Simulation summary

| crystal | symmetry | system | theory | ionization potential [eV] |
|---|---|---|---|---|
| Al2O3 | P3121 | (0001) surface, 8.3 Å film | r2SCAN | 7.30 |